Calculated properties

SevenNet-l3i5 (machine-learned potential) gives hexagonal MoP (biaxial ε∥ = -2%, (101̄0) plane) a strain energy of 11.71 meV per atom and an average in-plane stress (tensile positive) of -6.307 GPa.
DFT (PBE) predicts that In₄NP₃ (space group No. 160) (-1% [11̄00] uniaxial strain) has a strain energy of 0.526 meV per atom and a uniaxial stress (tension positive) of -0.738 GPa.
SevenNet-0+D3(BJ) (machine-learned potential) gives Na2TaNbO6 (space group R3) (-3% biaxial strain in the (0001) plane) a strain energy of 16.05 meV per atom and an average in-plane stress (tensile positive) of -7.161 GPa.
rigid-ion Morse (force field) gives GeSiO₄ (space group No. 113) (biaxial ε∥ = -1.2%, (001) plane) a strain energy of 3.857 meV per atom and an average in-plane stress (tensile positive) of -5.958 GPa.
MACE-MPA-0 (machine-learned potential) predicts that Cu₂GaAlO₄ (space group No. 164) (biaxial ε∥ = +2%, (0001) plane) has a strain energy of 7.239 meV per atom and an average in-plane stress (tensile positive) of 5.162 GPa.
PBE+D3(BJ) predicts that W₂TiReS₈ (space group No. 156) (+1% [112̄0] uniaxial strain) has a strain energy of 0.640 meV per atom and a uniaxial stress (tension positive) of 1.390 GPa.
Stillinger-Weber (force field) predicts that CdZnS2 (space group P3m1) (-3% biaxial strain in the (0001) plane) has a strain energy of 18.70 meV per atom and an average in-plane stress (tensile positive) of -4.339 GPa.
PET-OMat-S (machine-learned potential) gives MnNi₃ (space group No. 123) (+1.6% [001] uniaxial strain) a strain energy of 1.405 meV per atom and a uniaxial stress (tension positive) of 2.647 GPa.
DFT (PBEsol) gives wurtzite AlSb (space group No. 186) (biaxial ε∥ = -0.5%, (112̄0) plane) a strain energy of 0.520 meV per atom and an average in-plane stress (tensile positive) of -0.541 GPa.
DFT (PBE) gives Nb₂AsP (space group No. 44) (+1.5% strain along the [001] axis, no transverse cell relaxation) a strain energy of 2.877 meV per atom and a uniaxial stress (tension positive) of 3.398 GPa.
DFT (r2SCAN) gives MgZn₃O₄ (space group No. 8) (biaxial ε∥ = -2.4%, (100) plane) a strain energy of 9.610 meV per atom and an average in-plane stress (tensile positive) of -5.548 GPa.
PET-MAD-S 1.6+D3(BJ) (machine-learned potential) predicts that Ti2Pt2GeSi (space group R3m) (-1% biaxial strain in the (11-20) plane) has a strain energy of 3.366 meV per atom and an average in-plane stress (tensile positive) of -3.142 GPa.